## CoPRu [F-43m]
DFT (LDA) results
magnetic moment: 0.00 μB/atom